DFT results

- Ni2Pd3 in P4/m, element: Ni: r2SCAN meta-GGA average Ni 2p3/2 screening shift -1.20 eV
- Ni2Pt3 in No. 12, element: Ni: r2SCAN meta-GGA average Ni 2p3/2 screening shift -0.99 eV